SrNiSi3 (space group I4mm, No. 107); DFT (LDA); density of states within about 0.2 eV of the Fermi level: 0.317 states/eV per atom
AgIn, slab model of the (100) surface, thickness ≈ 13 Å, indices referred to the ordered cell, Bi substituted for the outermost In; DFT (r2SCAN); density of states within about 0.2 eV of the Fermi level: 0.305 states/eV per atom
Sc2Cu2Sn (space group P4/mbm, No. 127); hybrid DFT (HSE06); density of states within about 0.2 eV of the Fermi level: 0.303 states/eV per atom
W4Mo2C3(0 1 0) (space group Cm, No. 8), t_film = 18.0 Å; hybrid DFT (HSE06); density of states within about 0.2 eV of the Fermi level: 0.469 states/eV per atom